Calculated properties

At the HSE06 level, a substitutional indium impurity at the silver site (In_Ag) (site 1 of 2) in silver tetrathiophosphate [Pmn21, orthorhombic] (1 out of 12) (remark: doubtful: it includes the strain energy of another functional's geometry) shows a substitution energy E_sub of 0.10 eV.